First-principles data

α-cristobalite SiO2(101) with 4.9 single silanols per nm², O atom (in C6H14O3V; bonded to V; accepting an H bond from O) of the adsorbed product of the step O-H* + VO(OiPr)3 → O-VO(OiPr)2* + iPrOH, coverage 0.61 per nm² / r²SCAN+rVV10 (remark: the product may have lower forms) / oxygen–vanadium bond length: 1.59 angstrom / H···acceptor distance of the hydrogen bond accepted from O: 2.07 angstrom / vertical offset Δz from the highest non-H atom of the pre-adsorption surface: 1.6 angstrom